optB88-vdW+U predicts that Hg4MgZnSe4Te2 (space group C222) (remark: doubtful: it includes the strain energy of another functional's geometry) has an energy of mixing from Hg2ZnSe2Te and Hg2MgSe2Te in the I-4m2 structure of -0.985 meV/atom.